First-principles data

We ran r2SCAN on MnGeO4 (Cmmm, orthorhombic) and found that its shear modulus is 139 GPa and its Young's modulus is 352 GPa.
We ran r2SCAN on ordered LiBr0.25Cl0.75 (Pm-3m, cubic) and found that its density is 2.51 g/cm³, its energy above competing phases is 14 meV/atom and its cohesive energy is 3.42 eV/atom.
We ran r2SCAN on a Pd2AlBi(001) slab (P4/nmm, tetragonal) and found that its adsorption energy of F by r2SCAN is 0.14 eV.
When H at an interstitial site (H_i) in calcite-type InBO3 is calculated with r2SCAN (remark: may include the filling of a band), the binding energy of one added H atom is -2.31 eV.
When Li3AlN2 (Ia-3, cubic) is calculated with r2SCAN+rVV10, the shear modulus is 111 GPa and the Young's modulus is 252 GPa.
We ran r2SCAN on Ta3C2 (R-3m, rhombohedral) and found that its volume is 12.7 Å³/atom.
We ran HSE06 on Nd5Al3Ti3O18 (C2/m, monoclinic) (remark: 4f moments left out) and found that its magnetic moment is 0.00 μB/atom.
When H at an interstitial site (H_i) in half-Heusler LiMgSb (F-43m, cubic) is calculated with r2SCAN, the binding energy of one added H atom is -1.67 eV, the volume that one added H atom takes up is 3.5 Å³ and the change of the cell's net moment with one H atom added is 0.96 μB.
When Cs2PbC14Bi6 (P1, triclinic) is calculated with r2SCAN+rVV10, the volume is 23.1 Å³/atom.
We ran r2SCAN on ThNi (Cmcm, orthorhombic) and found that its spin polarisation of the current, negative for the minority spin is -9 %, its lowest plasma frequency of any direction is 3.89 eV, its highest plasma frequency of any direction is 4.63 eV, its resistivity times mean free path is 14.4 10⁻¹⁶ Ω m², its resistivity times mean free path, along the best axis is 11.9 10⁻¹⁶ Ω m² and its resistivity times mean free path, along the worst axis is 17.0 10⁻¹⁶ Ω m².
When Sr3BeIn8I32 (P1) is calculated with optB86b-vdW, the volume is 44.1 Å³/atom.
We ran r2SCAN+rVV10 on KPaO3 (Pm-3m, cubic) and found that its formation energy is -3.39 eV/atom.
We ran r2SCAN on Hf4Ti3In2PbB6N2 (R-3m, rhombohedral) and found that its elongation of the equilibrium shape is 1, its flatness of the equilibrium shape is 28.37, its share of the equilibrium shape on its main form of face is 94 % and its sphericity of the equilibrium shape is 0.24.
We ran r2SCAN on BaSrTiGeO6 (F-43m, cubic) and found that its density is 6.16 g/cm³, its energy above competing phases is 56 meV/atom and its cohesive energy is 5.87 eV/atom.
We ran HSEsol on Sr7HgSc16Se32 (C2/m, monoclinic) and found that its calculated band gap is 1.31 eV.
We ran r2SCAN+U on FeIrTa2O8 (Imm2, orthorhombic) and found that its volume is 11.3 Å³/atom.
When BaSiO3 (P212121, orthorhombic) is calculated with r2SCAN, the shear modulus is 31 GPa and the Young's modulus is 80 GPa.
When CsLiO (Cmce, orthorhombic) is calculated with G0W0@r2SCAN, the calculated band gap by G0W0 is 4.45 eV.
We ran r2SCAN on Ti2Ni4AlGe (P4/mmm) and found that its formation energy is -0.57 eV/atom.
We ran r2SCAN on TbPdGa (Pnma, orthorhombic) and found that its formation energy is -0.95 eV/atom.
When AgCuZnSiTe4 (I-4, tetragonal) is calculated with HSE06, the calculated band gap is 1.46 eV.
We ran HSE06 on K2BiF7 (P21/c, monoclinic) and found that its formation energy is -2.41 eV/atom.
We ran r2SCAN on a Li11Ti24N36(001) slab (P2/m, monoclinic) and found that its work function is 4.77 eV.
When Co9Ge (P21/m, monoclinic) is calculated with r2SCAN, the formation energy is 0.05 eV/atom.